Simulation summary

According to rev-vdW-DF2, Co(CH$_2$CHCH$_2$) adspecies on the Si termination of CoSi$_2$(111) has a net Bader charge of the adsorbate of -0.13 e, a work function change upon adsorption at one adsorbate per 1.12 nm² of -0.64 eV and a harmonic ν$_{max}$ of the adsorbate of 3113 cm^-1.